LaPtAu (Pnma) | PBEsol | volume: 22 Å³/atom
β-CsSnI3 | r2SCAN+rVV10 | net magnetic moment: 0.0 μB/atom
ZrBeB (P63/mmc) | r2SCAN | formation energy: -0.6 eV/atom
NbO2(ClO2) (Cm) | r2SCAN+rVV10 | density: 3.57 g/cm³ | cohesive energy: 4.78 eV/atom